DFT results

ThCr2Si2 (space group I4/mmm); derived from the RPA on the volume (on r²SCAN's orbitals); RPA partial density of Th: 4.39 g/cm3
SrTh₃Bi₄ (space group Cmmm); derived from the RPA on the volume (on r²SCAN's orbitals); RPA partial density of Th: 4.25 g/cm3
Th₃OsC₃ (space group Cmcm); derived from the RPA on the volume (on r²SCAN's orbitals); RPA partial density of Th: 8.99 g/cm3
Th3AsN3 (space group R3m); derived from the RPA on the volume (on r²SCAN's orbitals); RPA partial density of Th: 8.47 g/cm3
Th2PdSi3 (space group Fmmm); derived from the RPA on the volume (on r²SCAN's orbitals); RPA partial density of Th: 6.22 g/cm3
Th₂CN (space group R-3m); derived from the RPA on the volume (on r²SCAN's orbitals); RPA partial density of Th: 10.56 g/cm3
Th₂TcAl₃ (space group P6₃/mmc); derived from the RPA on the volume (on r²SCAN's orbitals); RPA partial density of Th: 6.13 g/cm3